First-principles data

[DFT-r2SCAN] Al2Pd2Sr (P4/nmm): ΔH_f = -0.77 eV/atom
[r²SCAN+U] F6FeNi (P-1): G = 42 GPa, modulus of elasticity in tension = 93 GPa
[r²SCAN+rVV10] LaGaSe2 (R-3m): wavenumber of the lowest optical phonon at the Γ point = 50 cm-1, highest phonon frequency at Γ with the non-analytical term correction = 192 cm-1, mean infrared-active phonon frequency = 70 cm-1
[r²SCAN+rVV10, from the optical spectrum] ClSZr (Cmcm): intraband plasma frequency = 4.01 eV
[DFT-r2SCAN] AuBaH (Cmcm): theoretical electronic band gap = 0.00 eV
[DFT-r2SCAN] Ag2AsCuS4 (Pc): magnetic moment per atom = 0.00 Bohr magnetons per atom
[r²SCAN+rVV10] KMo3Se9 (P1): plasma frequency anisotropy ω_p,max/ω_p,mid = 5.1
[DFT-PBE] Al3La2Mg (R-3m): ΔH_f = -0.41 eV/atom
[r²SCAN+rVV10 with independent particles and HSE06's gap, where absorption reaches 1 per μm] F5KLuNa (C222_1), gap: HSE06, wavelength: 589, thickness: 500: E(α = 1 μm⁻¹) = 9.19 eV
[r²SCAN+rVV10, averaged at 300 K] CsLiSn2O3 (R-3c): average hole effective mass = 0.48 m0
[DFT-r2SCAN] yttrium oxycyanamide (P6_3/mmc): average volume per atom = 13.9 Å3/atom
[DFT-PBEsol] Mo4PdP5 (P63/mmc): mean linear thermal expansion coefficient at 300 K (full QHA, PBEsol) = 6.6 10⁻⁶/K, PBEsol percentage of the other modes' thermal expansion cancelled at 300 K by phonons that stiffen on expansion = 0.0 %